According to r²SCAN, an In atom (bonded to 6 O; 3.97 Å from the defect) at an O vacancy (charge +2; the missing O was bonded to 2 Ga and 1 Zn; nearest metals Zn at 2.0 Å, Ga at 2.2 Å, Ga at 2.3 Å, Ga at 2.5 Å and Ga at 3.3 Å) in amorphous oxide with a metal composition of In:Ga:Zn = 2:1:1 (remark: such values missed their lab check, which had only other elements; a learned potential made the glass) has a ¹¹⁵In quadrupolar coupling constant C_Q of 206 MHz and a quadrupolar asymmetry parameter ηQ of 0.84.
At the r²SCAN level, an In atom (bonded to 5 O; 3.77 Å from the defect) at interstitial H (charge -1; as H on metal; nearest metals Zn at 1.6 Å, Zn at 1.7 Å, Ga at 3.7 Å, In at 3.8 Å and Zn at 3.9 Å) in a-InGaZnO4 (low density, 4.75 g/cc) (remark: such values missed their lab check, which had only other elements; a learned potential made the glass; usually not the lowest form at this charge; includes a lasting rearrangement of the glass; the sign means little, as η is near 1) shows a ¹¹⁵In quadrupolar coupling constant C_Q of -262 MHz and a quadrupolar asymmetry parameter ηQ of 0.93.
According to LAK on r²SCAN geometries, an In atom (bonded to 4 O at 2.04 to 2.12 Å) in amorphous In2O3 (melt-quench model no. 3, without defects) (remark: such values missed their lab check, which had only other elements; a learned potential made the glass) has a ¹¹⁵In quadrupolar coupling constant C_Q of 184 MHz.
According to r²SCAN, an In atom (neighbours O at 2.15, 2.17, 2.27, 2.28 and 2.31 Å; H at 1.80 Å; nearest metal In at 3.04 Å; 1.8 Å from the defect) at interstitial H (charge -1; as H on metal; nearest metals In at 1.8 Å, Zn at 2.3 Å, In at 2.8 Å, Zn at 3.0 Å and Zn at 3.1 Å) in amorphous oxide with a metal composition of In:Ga:Zn = 4:2:3 (remark: such values missed their lab check, which had only other elements; a learned potential made the glass; usually not the lowest form at this charge; the sign means little, as η is near 1) has a ¹¹⁵In quadrupolar coupling constant C_Q of 230 MHz and a quadrupolar asymmetry parameter ηQ of 0.90.
According to HSE06 on r²SCAN geometries, an In atom (bonded to 5 O at 2.08 to 2.21 Å) in amorphous In-Zn mixed oxide with a molar In-to-Zn ratio of 2:1 (melt-quench model no. 1, without defects) (remark: such values missed their lab check, which had only other elements; a learned potential made the glass) has a ¹¹⁵In quadrupolar coupling constant C_Q of 296 MHz.
According to HSE06 on r²SCAN geometries, an In atom (bonded to 5 O; 3.89 Å from the defect) at an O vacancy (charge +2; the missing O was bonded to 3 In and 1 Zn; nearest metals Zn at 2.1 Å, In at 2.2 Å, In at 2.3 Å, In at 2.3 Å and Ga at 3.4 Å) in amorphous oxide with a metal composition of In:Ga:Zn = 10:1:1 (remark: such values missed their lab check, which had only other elements; a learned potential made the glass) has a ¹¹⁵In quadrupolar coupling constant C_Q of -334 MHz.
At the LAK on r²SCAN geometries level, an In atom (bonded to 4 O; to 5 O without the defect; 3.72 Å from the defect) at interstitial H (charge -1; as H on metal; nearest metals Ga at 1.7 Å, Ga at 1.8 Å, In at 2.7 Å, Zn at 3.0 Å and Ga at 3.3 Å) in amorphous In-Ga-Zn oxide (In:Ga:Zn = 2:1:2) (remark: such values missed their lab check, which had only other elements; a learned potential made the glass; usually not the lowest form at this charge) shows a ¹¹⁵In quadrupolar coupling constant C_Q of -187 MHz.